| Crystal | Space group | Method | Result |
|---|---|---|---|
| Sn3Si5Ge4 | P31m | GFN1-xTB (tight binding) | G_Hill 25.67 GPa; aggregate Young's modulus Y (VRH) 68.39 GPa; highest zone-center phonon frequency of the computed cell 368.9 1/cm; formation energy referenced to the P3m1 phases of SnGe3 and SnSi3 -27.72 meV per atom; ν (Hill average) 0.332; empirically predicted hardness HV 3.876 GPa |
| Hf3ZrTi2C3N3 | P31m | PET-OMAD-S (machine-learned potential) | G_Hill 136.2 GPa; aggregate Young's modulus Y (VRH) 340.7 GPa; highest zone-center phonon frequency of the computed cell 723.5 1/cm; formation energy referenced to the P3m1 phases of HfZrCN and HfTiCN 12.75 meV per atom |